Compound	Symmetry	System	Functional	Remark	Result	experiment
rhombohedral GeCr2SiTe6	R3	sheet, 1 layer	DFT-LDA	-	electron affinity 4.92 eV	-
B-Ta2O5(001) surface	C2/c	8.0 Å film	HSE06@PBE	-	calculated VBM–CBM gap 4.85 eV	bulk Ta2O5 (phase not stated): band gap = 4.0 eV
monoclinic Ti6GaAl5	C2/m	neutral antisite gallium on the aluminum sublattice (site 1 of 3), 36-atom cell, from the pure elements	r2SCAN meta-GGA	doubtful: it includes the strain energy of another functional's geometry	energy of formation -0.18 eV	-
rutile MgF2	P42/mnm	(101) surface, 10.3 Å film	LAK	-	electron affinity 2.05 eV	-
TiPtSiGe	Pmn21	(100) surface, 5.5 Å film	GGA-PBE	-	specific surface energy 1.50 J/m^2	-
orthorhombic CuTaS3	Pnma	tungsten dopant on a tantalum site, 1 in 8	GGA-PBEsol	-	calculated gap between the highest occupied and lowest unoccupied levels 0.000 eV	-
ZrTiSe4	P2/m	sheet, 3 layers	DFT-LDA	-	vacuum work function 5.66 eV	-
tetragonal RhO2(001) surface	P4_2/mnm	9.3 Å film	GGA-PBE	-	average nearest-neighbor distance 1.919 Å; film thickness (nucleus to nucleus) 7.874 Å; minimum interatomic distance 1.883 Å	-
SrSbSe3	-	sheet	PBE+D3	-	VBM depth below vacuum 6.20 eV	-
orthorhombic Au2Hg6SO3	Pmm2	-	PBE+D3(BJ)	-	formation energy per atom -0.02 eV/atom	-
FeAl	-	(110) film, about 8 Å thick, with Co for the outermost Al	r2SCAN meta-GGA	-	D(E) averaged from about 0.2 eV below to about 0.2 eV above E_F 0.784 states/eV per atom; spin polarization ratio near the Fermi energy -58.39 %; maximum atom-resolved spin moment 2.988 Bohr magnetons	-
monoclinic La3AgAu3Sn4	Cm	-	GGA-PBEsol	-	D(E) averaged from about 0.4 eV below to about 0.4 eV above E_F 0.305 states/eV per atom; mixing energy relative to La3Ag4Sn4 and La3Au4Sn4 in the C2/m structure -8.248 meV per atom	-